| Compound | Symmetry | Case | Functional | m$_e$* [m0] |
|---|---|---|---|---|
| ZnCd$_2$Te$_3$ | Cm, monoclinic | under uniaxial strain of +0.5% in the [001] direction | mBJ | 0.15 |